First-principles data

crystal, space group, system, method, remark, result
Ba2SbAsO7, Imma, -, r2SCAN+D3(BJ), -, effective mass of electrons 0.34 m_e
RbLiZnO2, I-4m2, -, GGA-PBEsol, -, lowest q = 0 optical phonon frequency ν_opt (minus sign if imaginary) 48.87 cm-1
SrPdPt2O6, Cmmm, under biaxial strain of +1.5% in the (100) plane, SevenNet-0 (machine-learned potential), -, energy relative to the unstrained structure 4.488 meV atom⁻¹; average of the two in-plane principal stresses (tension taken as positive) 3.728 GPa
La3LuO6, P3m1, +3.6% axial strain in the [0001] direction, r2SCAN+D3(BJ), -, calculated band-gap energy 4.20 eV
MgCdO2, R-3m, under biaxial strain of +1% in the (0001) plane, r²SCAN, -, strain along the (0001) plane normal -0.672 %
Ti3NbPd8, Immm, -, r²SCAN, doubtful: the cell and its end members may not have kept one structure, energy relative to the composition-weighted average of NbPd2 and TiPd2 in their I4/mmm forms -8.300 meV atom⁻¹
Ti2HfN3, Immm, -, HSE, -, enthalpy of formation -1.78 eV atom⁻¹
Ga2NP, R3m, -1% uniaxial strain along [1-100], GGA-PBEsol, -, "mean density of states in a window of roughly ±0.2 eV centred on E_F 0.079 states/eV per atom; direction-averaged Drude plasma frequency 1.663 eV; bulk resistivity × MFP, directional mean 82.81 10⁻¹⁶ Ω m²; energy relative to the unstrained structure 0.661 meV atom⁻¹; σ (uniaxial, tension positive) -1.381 GPa"